At the RPBE level, a (001) slab of La2FeSn4 (No. 38) (remark: on the second side of (001), next to Fe, La and Sn) shows a RPBE energy of N2 fragments coadsorbed on neighboring sites of 0.28 eV.
According to RPBE, a (111) slab of Mn2ZnGa (No. 123) (remark: on (111), next to Mn and Zn) has a RPBE energy of N2 fragments coadsorbed on neighboring sites of -0.18 eV.